DFT results

| compound | case | method | remark | result |
|---|---|---|---|---|
| CH3 adsorbed on Ni-terminated δ-Ni2Si(100) (axes b < a < c) precovered with 7.6 CH3 per nm² | 1.05 nm² cell | r2SCAN+rVV10//rev-vdW-DF2 | the same calculation in rev-vdW-DF2 missed its lab check on clean surfaces; the layer rearranges into a higher form than its reference, and a lower one may exist; the search may have missed a lower arrangement of the layer | chemisorption or physisorption energy (negative if bound) -0.84 eV; change in adsorption energy relative to the clean surface (positive = weaker binding) 1.31 eV |
| CO adsorbed at the bare (1-102) face of α-Al₂O₃ | coverage 0.82 per nm², intact | r2SCAN+rVV10 | - | E_slab+ads − E_slab − E_ads,free -0.72 eV |
| hexafluoroacetylacetone (enol) adsorbed on Si(100)-(2×1), with one F on each dimer atom | coverage 0.85 per nm², intact | ωB97M-V//r2SCAN+rVV10 | not checked against measurements; at best metastable, as a reacted form is lower in r2SCAN+rVV10 | E_slab+ads − E_slab − E_ads,free -0.60 eV |
| AlH(CH3)2 adsorbed on Al-terminated RuAl(100) precovered with 11.2 CO per nm² | 1.07 nm² cell | rev-vdW-DF2 | this method missed its lab check on clean surfaces; an adsorbed state may be short-lived | chemisorption or physisorption energy (negative if bound) -0.29 eV |